{"formula": "AuSbTe₂", "sg": "#156", "xc": "HSE06", "cell volume per atom [A^3/atom]": 30.8}